r2SCAN+rVV10 gives the band of the Hf-O stretch of OH bonded to Hf (mixed with the bend of OH bonded to Hf; the 3rd highest in wavenumber of 3 such; 2 modes per cell) at the reacting site before the step Hf-O-H* + ZnEt2 → Hf-O-ZnEt* + C2H6 (earlier: HfCl4 binds at O-H and loses Cl as HCl, then H2O replaces the grafted group's Cl with OH, releasing HCl (three times)) on (101) surface of α-cristobalite SiO₂ with 4.9 Q³ silanols/nm² (1.6 nm² surface cell) (remark: not checked against measurements) an infrared intensity (per cell, field normal to the surface) of 14 km/mol.